Calculated properties

Calculations on gaseous MgH(NiPr2) (name: (diisopropylamido)hydridomagnesium) with ωB97X-D3(BJ) yield a distance from central Mg to ligand H of 1.701 Å, a r(Mg-N) of 1.908 Å and an angle H-Mg-N of 180 °.